Simulation summary

* Sr2Si3GeO10 in P-1: r²SCAN volume 11.0 Å³ per atom
* cubic TiNiCuIn in F-43m: OFR2 formation energy -0.28 eV per atom
* monoclinic In3Ge2Bi2 in C2/m: OFR2 formation energy 0.12 eV per atom
* orthorhombic CdSnPSb in I2_12_12_1: r²SCAN (remark: doubtful: the gap is so narrow that the bands may be crossed or inverted) calculated band gap 0.04 eV